DFT results

| compound | space group | theory | energy of mixing from KBaP and KBaAs in the F-43m structure [meV/atom] |
|---|---|---|---|
| ordered KBaAs0.5P0.5 | No. 115 | RPA@r²SCAN | 0.596 |